First-principles data

Crystal	Space group	Method	Remark	Enthalpy of mixing ΔH_mix from the Pmm2 end members Y₂Au₃Ge and Y₂Au₃Si [meV per atom]
Y4Au6SiGe	Fmm2	SOGGA	doubtful: it includes the strain energy of another functional's geometry	-0.361